| compound | symmetry | theory | lowest zone-centre optic mode frequency (negative when imaginary) [cm-1] | one-third of the trace of the high-frequency dielectric tensor | n_avg (long-wavelength limit, mean over directions) | linear birefringence (e-ray index minus o-ray index) |
|---|---|---|---|---|---|---|
| CsPbBiF6 | P312, no. 149 | r2SCAN meta-GGA | -108.7 | 2.302 | 1.517 | -0.124 |